Within r²SCAN, the C–B complex (C_{N}–B_{N}) in h-BN (space group P6_3/mmc, no. 194) (at the measured lattice, charge +1, atom: B with 3 B at 1.55 to 1.90 Å and 1 C at 1.68 Å, part of the defect) is found to have a B Bader charge q (ground state) of -0.12 e and a shift in the QTAIM atomic charge of B from its value in the defect-free crystal of -2.34 e.